Simulation summary

At the harmonic transition-state theory on RPBE//rev-vdW-DF2 level, H2O* → OH* + H* on Cp-precovered Mo(110) (2.3 Cp/nm²) (A = 1.75 nm²) shows a log10(k1/s⁻¹), forward step, T = 200 °C of 9.7, a log10(k1/s⁻¹), forward step, T = 300 °C of 10.2, a log10(k1/s⁻¹), forward step, T = 400 °C of 10.6 and a log10 kb (s⁻¹ per site, unit coverages) at 300 °C of 0.3.

At the harmonic transition-state theory on rev-vdW-DF2 level, the reaction cyclo[C(CHCH3)CHCHCHCHCH]* → cyclo[C(CHCH2)CHCHCHCHCH]* + H* on Ru(0001) precovered with 2.0 CN per nm² (1.02 nm² cell) (remark: this method missed its lab check on clean surfaces' barriers) shows a log10(k1/s⁻¹), forward step, T = 200 °C of 6.7, a log10(k1/s⁻¹), forward step, T = 300 °C of 7.8, a log10(k1/s⁻¹), forward step, T = 400 °C of 8.6 and a log10 kb (s⁻¹ per site, unit coverages) at 300 °C of 3.9.